{"formula": "Si(100)-(2×1), with one H on each dimer atom", "case": "etch step (*Si)2(*SiH)SiH + F2(g) → (*Si)(*SiH)SiHF + *SiF (F2 breaking the Si-Si back bond; doped with As; As in place of a subsurface Si, two bonds from the site), 1.18 nm² cell", "xc": "r2SCAN+rVV10", "remark": "not checked against measurements; a state is metallic, and so sensitive to the k-mesh; for very heavy doping, and the dopant's effect is uncertain by about 0.1 eV", "ΔE_rxn from isolated reactants to product [eV]": -6.84}
{"formula": "antimony(III) telluride", "case": "recoiling Sb atom, tetradymite, 6 Te neighbours, 140 atoms, 0 K, r2SCAN+rVV10 lattice, kick ~3° from a bond line, directed away from the bonded atom, 3° off the nearest bond, θ = 127° from c, impact parameter 0.2 Å at the Te atom 3.2 Å downstream, one simulation after a 22.6 eV kick", "xc": "r2SCAN molecular dynamics", "PKA displacement at t = 77.58 fs [angstrom]": 1.41, "PKA displacement at t = 113.13 fs [angstrom]": 1.16, "PKA displacement at t = 173.32 fs [angstrom]": 0.67, "PKA displacement at t = 257.43 fs [angstrom]": 0.10, "PKA displacement at t = 384.93 fs [angstrom]": 0.34, "PKA displacement at t = 579.93 fs [angstrom]": 0.50}